First-principles data

Q: What does HSE06 hybrid DFT give for a neutral iridium vacancy (V$_{\mathrm{Ir}}$) in antifluorite potassium hexabromoiridate(IV) (36-atom supercell, referenced to the pure elements) (remark: doubtful: it includes the strain energy of another functional's geometry)?
A: The ΔE$_{f}$ is 6.52 eV.

Q: What does MS-PBEl give for neutral interstitial nitrogen (N$_{\mathrm{i}}$) in MgTa$_{2}$Pd$_{9}$ [P4/mmm] (24-atom supercell, referenced to the pure elements) (remark: doubtful: it includes the strain energy of another functional's geometry)?
A: The ΔE$_{f}$ is 1.55 eV.

Q: What does r2SCAN meta-GGA give for neutral iron on the ytterbium site (Fe$_{\mathrm{Yb}}$) in C15 YbFe$_{2}$ [Fd$\bar{3}$m] (supercell of 24 atoms, under ytterbium-rich conditions) (remark: doubtful: it includes the strain energy of another functional's geometry)?
A: The ΔE$_{f}$ is -0.81 eV.

Q: What does r2SCAN+rVV10 give for a neutral oxygen vacancy (V$_{\mathrm{O}}$) (2-fold site) in FeBiO$_{4}$ [I4$_{1}$md] (36-atom supercell, referenced to the pure elements) (remark: doubtful: it includes the strain energy of another functional's geometry)?
A: The ΔE$_{f}$ is 0.64 eV.